First-principles data

Task: estimate the DFT (r2SCAN) result for ScZr2N3 (Immm).
Answer: permittivity at 633 nm (ε1) -8.7 and permittivity at 633 nm (ε2) 1.5

Q: What does r2SCAN+rVV10 give for BaSb2 (P21/m, #11)?
A: The permittivity at 633 nm (ε1) is 11 and the permittivity at 633 nm (ε2) is 12.

Task: estimate the DFT (r2SCAN) result for W2NiB2 (Immm).
Answer: permittivity at 633 nm (ε1) 6.4 and permittivity at 633 nm (ε2) 23

Q: What does DFT (r2SCAN) give for Nb6PtGa (I4/mmm)?
A: The permittivity at 633 nm (ε1) is -4.6 and the permittivity at 633 nm (ε2) is 28.

Q: What does DFT (r2SCAN) give for Fe2Ni5Cu (I4/mmm)?
A: The permittivity at 633 nm (ε1) is -8.4 and the permittivity at 633 nm (ε2) is 28.

Task: estimate the DFT (r2SCAN) result for Ba3In2Pd4Zn2 (P-3m1, #164).
Answer: permittivity at 633 nm (ε1) -7.4 and permittivity at 633 nm (ε2) 15

Task: estimate the DFT (r2SCAN) result for CHf2Te (P63/mmc, #194).
Answer: permittivity at 633 nm (ε1) 0.01 and permittivity at 633 nm (ε2) 15

Task: estimate the DFT (r2SCAN) result for AlAu2Zn (Cm, #8).
Answer: permittivity at 633 nm (ε1) -19 and permittivity at 633 nm (ε2) 18